Computed values

Ge$_{2}$Sb$_{4}$Se$_{3}$Te$_{5}$ (space group Cm, monoclinic), Se-site P (P$_\text{Se}$) (next to 3 Sb), substituted fraction x = 1/9 / r2SCAN+rVV10 / substitutional energy 0.87 eV
Cu$_{3}$AsS$_{4}$ (space group P$\bar{4}$3m, cubic), As-site Sn (Sn$_\text{As}$), substituted fraction x = 1/4 / hybrid DFT (HSE06) (remark: doubtful: it includes the strain energy of another functional's geometry) / substitutional energy -1.08 eV
TaMo3S4Se4 (space group P1), P substituting for Se (site 3 of 4), 1 in 8 / rVV10 / substitutional energy 1.14 eV
Mg4IrRhGe2 (space group P-6m2), Al substituting for Ge (next to 3 Ir), 1 in 8 / hybrid DFT (HSE06) / substitutional energy -0.16 eV
Cd$_{3}$PI$_{3}$ (space group Pm, monoclinic), P-site Si (Si$_\text{P}$), substituted fraction x = 1/4 / DFT (r2SCAN) / substitutional energy 2.23 eV
1T-PtSe$_{2}$, Pt-site Bi (Bi$_\text{Pt}$), substituted fraction x = 1/9 / rev-vdW-DF2 (remark: doubtful: it relaxed to a cell whose proportions differ from the given one's by over 8%) / substitutional energy 1.28 eV
TaSn3S8 (space group P-3m1), Se substituting for S (site 4 of 4), 1 in 24 / PET-MAD-S 1.6 (machine-learned potential) (remark: doubtful: it includes the strain energy of another functional's geometry) / substitutional energy 0.25 eV
NbIr$_{4}$Al$_{5}$ (space group P4/mmm, tetragonal), Al-site Sn (Sn$_\text{Al}$) (site 3 of 3), substituted fraction x = 1/20 / DFT (r2SCAN) / substitutional energy 3.25 eV